We ran MS1 on a nanosheet of NbSe₂Br₂ (C2/m, monoclinic) (1 monolayer) (remark: doubtful) and found that its hole conductivity effective mass (directional harmonic mean) is 3.808 m_e.

We ran PBEsol on the (100) surface of PuAl4 (Imma) (8.8 Å film) (remark: not the ground state) and found that its specific surface energy is 1.4 J m-2.